Within r2SCAN+rVV10, Zn3O2(CO3) (P1) is found to have a magnetic moment of 0.00 μB/atom.
LiAg₂VO₄ (#132) was studied in r2SCAN, where its density equals 5.28 g/cm³, its energy above competing phases equals 43 meV/atom and its cohesive energy equals 4.57 eV/atom.
Sr4ScO5 (P-3m1) was studied in r2SCAN, where its volume equals 17.7 Å³/atom.
Within r2SCAN, Ba₄IrO₆(O₂) (#152) is found to have a volume of 15.9 Å³/atom.